DFT results

compound  symmetry  functional  near-Fermi-level density of states (DOS, window half-width ≈ 0.4 eV) [states/eV per atom]
AlZn2SrSi  I4mm  PBEsol  0.242